Calculated properties

formula & space group & case & theory & remark & result \\
\hline
germanium & - & La on a lattice site (LaGe) & HSE06 & a further charge may be stable; this method missed its lab check & maximum stable charge state 1 e; lowest stable defect charge state -1 e \\
FeSi-type RuSi & P213 & interstitial Ti & r2SCAN with HSE06 band edges & a lower state may be missing; the guest may have taken a host atom's site; a further charge may be stable; this method missed its lab check & maximum stable charge state 2 e \\
zinc telluride & - & Cr interstitial defect (Cr$_{\mathrm{i}}$) & DD-RSH-CAM & a lower state may be missing; this method missed its lab check & maximum stable charge state 2 e \\
GeAsSe & Pnna & interstitial Cl & HSE06 & a lower state may be missing; this method missed its lab check & maximum stable charge state 1 e; lowest stable defect charge state -1 e \\
aluminum arsenide & - & Mg on the Al site (MgAl) & r2SCAN with HSE06 band edges & a further charge may be stable; this method missed its lab check & maximum stable charge state 0.00 e; lowest stable defect charge state -1 e \\
CuAu-ordered Ga$_{0.5}$Al$_{0.5}$As & - & Sn on the Al site (SnAl), alloy with an ordered atomic arrangement & DD-RSH-CAM & this method missed its lab check & maximum stable charge state 1 e; lowest stable defect charge state 0.00 e \\
zinc-blende InAs & F-43m & B on As's site & DD-RSH-CAM & a further charge may be stable; this method missed its lab check & maximum stable charge state 0.00 e \\
ferroelectric LiNbO3 & R3c & In on Li's site & HSE06 & a further charge may be stable & maximum stable charge state 2 e; lowest stable defect charge state 0.00 e \\
orthorhombic antimony selenide & - & H on the Se site (HSe), 4c Wyckoff site, 3 Sb neighbors, mean distance 2.87 Å & HSE06 & a further charge may be stable; this method missed its lab check & maximum stable charge state 1 e; lowest stable defect charge state -1 e \\
zinc-blende GaSb & F-43m & interstitial Mg & DD-RSH-CAM & a lower state may be missing; a further charge may be stable; this method missed its lab check & maximum stable charge state 2 e; lowest stable defect charge state 0.00 e \\
4H-SiC & P63mc & Ir on Si's site, on the 2b site with 4 C neighbours at a mean 1.89 Å & HSE06 & - & maximum stable charge state 1 e; lowest stable defect charge state -2 e \\
rutile MgF2 & P42/mnm & interstitial Cu & r2SCAN with HSE06 band edges & a lower state may be missing; a charge may not be stable; the carriers may be the host's own & maximum stable charge state 3 e \\